| Crystal | Space group | Functional | Lightness (L*) | a* | b* | CIE 1976 a,b chroma |
|---|---|---|---|---|---|---|
| ZnNiNb | P6₃/mmc | DFT (r2SCAN) | 84 | -1 | 2 | 2 |
| Ag₂PtBa₄ | C2/m | DFT (r2SCAN) | 77 | -2 | 9 | 9 |
| AlCoPa | P6̄2m | DFT (r2SCAN) | 80 | -1 | -2 | 2 |
| Zn₅Y₂Si | Cmcm | DFT (r2SCAN) | 77 | 4 | 2 | 5 |
| GaRuMg | I4mm | DFT (r2SCAN) | 73 | -5 | -3 | 6 |
| SnTiHfC | P6̄m2 | DFT (r2SCAN) | 74 | 0.00 | -2 | 2 |
| Ir₅Zr₄Y | P4/mmm | DFT (r2SCAN) | 70 | 8 | 3 | 8 |
| ScNi2Rh | P4/mmm | DFT (r2SCAN) | 79 | 0.00 | -4 | 4 |
| Ba3Pt2Ag2Zn4 | P-3m1 | DFT (r2SCAN) | 79 | -2 | 7 | 7 |
| NbInBiO₆ | P4₂nm | DFT (r2SCAN) | 53 | -4 | 11 | 11 |
| GdCoAl5 | P4/mmm | DFT (r2SCAN) | 75 | 0.00 | -5 | 5 |
| InNb6S8 | P-3 | DFT (r2SCAN) | 73 | -5 | 4 | 7 |